Simulation summary

At the HSE06 level, an O vacancy with added F near the interface of amorphous SiO2 on β-Ga2O3(-201) (1.0 Å into the β-Ga2O3 from interface 1) (remark: one site in one model; not checked against measurements) shows a passivation reaction energy (negative if exothermic) exchanging atoms with F2 molecules (Fermi level at mid-gap of β-Ga2O3) of -4.09 eV and a passivation reaction energy (negative if exothermic) from HF, releasing 1/2 H2 (Fermi level at mid-gap of β-Ga2O3) of -1.19 eV.
According to HSE06, an O vacancy with added F near the interface of SiO2 on relaxed Si0.5Ge0.5(001) (0.0 Å into the amorphous SiO2 from interface 1) (remark: one site in one model; not checked against measurements) has a reaction energy ΔE of passivation by atom exchange with F₂ molecules, for a Fermi level in the middle of the Si₀.₅Ge₀.₅ band gap (ΔE < 0 if exothermic) of -2.93 eV and a HF-based passivation reaction energy with 1/2 H₂ by-product (negative if exothermic), Fermi energy at mid-gap of Si₀.₅Ge₀.₅ of -0.02 eV.
At the HISS level, a complex of one oxygen vacancy and 2 fluorine atoms near the interface of GeO₂ on Ge(001) (at a depth of 0.4 Å in amorphous GeO₂ from interface 1) (remark: one site in one model; not checked against measurements) shows an energy change on passivation, with atoms exchanged with F₂ molecules and the Fermi level at the centre of the germanium band gap (negative if energy is released) of -7.43 eV and a passivation reaction energy (negative if exothermic) from 2 HF, releasing H2 (Fermi level at mid-gap of Ge) of -1.35 eV.
According to HISS, substitutional Sn on an In site with added F near the amorphous HfO₂/amorphous In₂O₃ interface (at a depth of 0.3 Å in amorphous In₂O₃ from interface 1) (remark: one site in one model; includes a wider rearrangement of the stack; not checked against measurements) has an E_reaction (passivation, F₂ reservoir) at EF = E_midgap of amorphous In₂O₃, negative for exothermic of -1.96 eV and an energy change on passivation from HF, evolving 1/2 H₂, with the Fermi level at midgap of amorphous In₂O₃ (exothermic < 0) of 1.08 eV.
At the HSE06 level, a Si dangling bond (backed by two Si and one Ge) with added F near the interface of nitrided SiO2 on Si0.75Ge0.25(110) strained to Si (0.7 Å into the Si0.75Ge0.25 from interface 1) (remark: one site in one model; the site was built around H, so may be tight; a lower structure may be missing; not checked against measurements) shows a reaction energy ΔE of passivation by atom exchange with F₂ molecules, for a Fermi level in the middle of the Si₀.₇₅Ge₀.₂₅ band gap (ΔE < 0 if exothermic) of -4.81 eV and a HF-based passivation reaction energy with 1/2 H₂ by-product (negative if exothermic), Fermi energy at mid-gap of Si₀.₇₅Ge₀.₂₅ of -1.91 eV.